N2 adsorbed on bare W(110), coverage 0.88 per nm², intact by r2SCAN+rVV10 -> shortest bond from adsorbate N to surface W 2.06 Å, largest change in N-N bond length on adsorption 0.242 Å